Simulation summary

## (Mg, Ti) co-doped layered hexagonal AlN with 16.7% Mg and 16.7% Ti on the cation sites, layers held flat, +2% biaxial strain relative to the wurtzite phase's (0001) plane, one Al32Mg8Ti8N48 SQS cell
HSE06 on r²SCAN+rVV10 geometries results
remark: not checked against measurements
energy of the highest occupied state measured from the wurtzite film's, with the anions as the common reference: 0.68 eV
bottom of the conduction band relative to that in the wurtzite film after aligning at the anion sites: -0.56 eV